Computed values

Crystal, Space group, Case, Functional, E_ads^RPA(CO) [eV]
W2Mo, Fmmm, (001) surface, "RPA, on RPBE's structures", -1.52
Ti5Sc3N8, R-3m, (01-12) slab, "RPA, on RPBE's structures", -0.33
B20 NiSi, -, (100) slab, "RPA, on RPBE's structures", -0.75
MoTiB2, Amm2, (001) slab, "RPA, on RPBE's structures", -3.36
Y2AgSe, Cmcm, (010) surface, "RPA, on RPBE's structures", -0.40
GaTiSi, Cmcm, (010) slab, "RPA, on RPBE's structures", -1.06
Zr5YN6, C2/m, (111) slab, "RPA, on RPBE's structures", -1.71
B2 RuTi, Pm-3m, (110) slab, "RPA, on RPBE's structures", -1.81